{"compound": "intermetallic Zr3Au2Al4", "space_group": "C2/m", "method": "r2SCAN", "electron occupation of the 4d subshell per zirconium atom": 3.2, "zirconium 4d band centre (filled states only, Fermi level at zero) [eV]": -2.04, "electron occupation of the 5d subshell per gold atom": 9.5, "gold 5d band centre (filled states only, Fermi level at zero) [eV]": -5.57, "electron occupation of the 3p subshell per aluminum atom": 2.4, "aluminum 3p band centre (filled states only, Fermi level at zero) [eV]": -3.10}
{"compound": "intermetallic Sr2Rh2Zn15", "space_group": "R-3m", "method": "r2SCAN", "electron occupation of the 4d subshell per rhodium atom": 8.8, "rhodium 4d band centre (filled states only, Fermi level at zero) [eV]": -2.06, "electron occupation of the 3d subshell per zinc atom": 10, "zinc 3d band centre (filled states only, Fermi level at zero) [eV]": -7.57}
{"compound": "intermetallic Nb2NiZn3", "space_group": "P6_3/mmc", "method": "r2SCAN", "electron occupation of the 4d subshell per niobium atom": 4.7, "niobium 4d band centre (filled states only, Fermi level at zero) [eV]": -1.71, "electron occupation of the 3d subshell per nickel atom": 8.9, "nickel 3d band centre (filled states only, Fermi level at zero) [eV]": -1.99, "electron occupation of the 3d subshell per zinc atom": 9.9, "zinc 3d band centre (filled states only, Fermi level at zero) [eV]": -7.35}
{"compound": "LaVSe3 (lanthanum vanadium selenide)", "space_group": "Pnma", "method": "r2SCAN", "electron occupation of the 5d subshell per lanthanum atom": 1.8, "electron occupation of the 4f subshell per lanthanum atom": 0.2, "centre of gravity of the occupied La 4f states with respect to the top of the valence band [eV]": -2.04, "electron occupation of the 3d subshell per vanadium atom": 3.7, "centre of gravity of the occupied V 3d states with respect to the top of the valence band [eV]": -1.93, "electron occupation of the 4p subshell per selenium atom": 4.6}
{"compound": "Tl6PoO12", "space_group": "R-3", "method": "r2SCAN", "electron occupation of the 6s subshell per thallium atom": 0.8, "thallium 6s band centre (filled states only, Fermi level at zero) [eV]": -5.01, "electron occupation of the 6p subshell per thallium atom": 0.7, "thallium 6p band centre (filled states only, Fermi level at zero) [eV]": -2.68, "electron occupation of the 6p subshell per polonium atom": 1.4, "polonium 6p band centre (filled states only, Fermi level at zero) [eV]": -4.38}
{"compound": "intermetallic ZrRh7", "space_group": "Fm-3m", "method": "r2SCAN", "electron occupation of the 4d subshell per zirconium atom": 2.9, "zirconium 4d band centre (filled states only, Fermi level at zero) [eV]": -3.44, "electron occupation of the 4d subshell per rhodium atom": 8.2, "rhodium 4d band centre (filled states only, Fermi level at zero) [eV]": -2.94}
{"compound": "Ba3Lu2Zn5O11 (barium lutetium zinc oxide)", "space_group": "F-43m", "method": "r2SCAN", "electron occupation of the 3d subshell per zinc atom": 9.9, "centre of gravity of the occupied Zn 3d states with respect to the top of the valence band [eV]": -4.76, "electron occupation of the 2p subshell per oxygen atom": 5.3, "centre of gravity of the occupied O 2p states with respect to the top of the valence band [eV]": -2.27}
{"compound": "CrNi15Sb4 (chromium nickel antimonide)", "space_group": "P4/mmm", "method": "r2SCAN", "electron occupation of the 5p subshell per antimony atom": 3.6, "antimony 5p band centre (filled states only, Fermi level at zero) [eV]": -5.50}
{"compound": "Fe2ScO2(BO3)", "space_group": "Pbam", "method": "r2SCAN+U", "electron occupation of the 2p subshell per oxygen atom": 5.1, "centre of gravity of the occupied O 2p states with respect to the top of the valence band [eV]": -4.69}
{"compound": "Ba2MgGa2P4 (barium magnesium gallium phosphide)", "space_group": "C2/m", "method": "r2SCAN", "electron occupation of the 5p subshell per barium atom": 6.0, "centre of gravity of the occupied Ba 5p states with respect to the top of the valence band [eV]": -13.68, "electron occupation of the 4s subshell per gallium atom": 1.0, "centre of gravity of the occupied Ga 4s states with respect to the top of the valence band [eV]": -7.58, "electron occupation of the 4p subshell per gallium atom": 2.0, "electron occupation of the 3p subshell per phosphorus atom": 4.4}
{"compound": "ThAm2O6 (thorium americium oxide)", "space_group": "P-3m1", "method": "r2SCAN", "electron occupation of the 6d subshell per thorium atom": 1.3, "thorium 6d band centre (filled states only, Fermi level at zero) [eV]": -4.06, "electron occupation of the 5f subshell per thorium atom": 0.7, "thorium 5f band centre (filled states only, Fermi level at zero) [eV]": -2.73, "electron occupation of the 6d subshell per americium atom": 1.2, "americium 6d band centre (filled states only, Fermi level at zero) [eV]": -4.04}
{"compound": "NaLaCu2P2 (sodium lanthanum copper phosphide)", "space_group": "P-3m1", "method": "r2SCAN", "electron occupation of the 5d subshell per lanthanum atom": 2.1, "electron occupation of the 4f subshell per lanthanum atom": 0.2, "lanthanum 4f band centre (filled states only, Fermi level at zero) [eV]": -2.17, "electron occupation of the 3d subshell per copper atom": 9.7, "copper 3d band centre (filled states only, Fermi level at zero) [eV]": -3.21, "electron occupation of the 3p subshell per phosphorus atom": 4.2}
{"compound": "CuAlAt4", "space_group": "I-4", "method": "r2SCAN+rVV10", "electron occupation of the 3d subshell per copper atom": 9.9, "centre of gravity of the occupied Cu 3d states with respect to the top of the valence band [eV]": -1.01, "electron occupation of the 3p subshell per aluminum atom": 1.8, "centre of gravity of the occupied Al 3p states with respect to the top of the valence band [eV]": -5.38, "electron occupation of the 6p subshell per astatine atom": 5.2, "centre of gravity of the occupied At 6p states with respect to the top of the valence band [eV]": -2.39}
{"compound": "Ti10Si3As3", "space_group": "P-62m", "method": "r2SCAN", "electron occupation of the 3d subshell per titanium atom": 3.0, "titanium 3d band centre (filled states only, Fermi level at zero) [eV]": -1.89, "electron occupation of the 3p subshell per silicon atom": 3.2, "silicon 3p band centre (filled states only, Fermi level at zero) [eV]": -3.24, "electron occupation of the 4s subshell per arsenic atom": 1.5, "arsenic 4s band centre (filled states only, Fermi level at zero) [eV]": -12.42}
{"compound": "Mg30CrVO32", "space_group": "P4/mmm", "method": "r2SCAN+U", "electron occupation of the 3d subshell per chromium atom": 4.5, "centre of gravity of the occupied Cr 3d states with respect to the top of the valence band [eV]": -2.75, "electron occupation of the 3d subshell per vanadium atom": 3.6, "centre of gravity of the occupied V 3d states with respect to the top of the valence band [eV]": -1.96, "electron occupation of the 2p subshell per oxygen atom": 5.5, "centre of gravity of the occupied O 2p states with respect to the top of the valence band [eV]": -5.72}
{"compound": "Ca3SbBO3", "space_group": "P6_3/mmc", "method": "r2SCAN", "electron occupation of the 2p subshell per oxygen atom": 5.2, "centre of gravity of the occupied O 2p states with respect to the top of the valence band [eV]": -4.59}